We ran r2SCAN+rVV10 on o-HfO2 (Pca2₁, polar) (clamped to the polar phase's (011) plane at +3% biaxial strain, in its own lowest orientation) (remark: not checked against measurements) and found that its relative energy with respect to the ferroelectric Pca2_1 film is 0.0 meV per formula unit.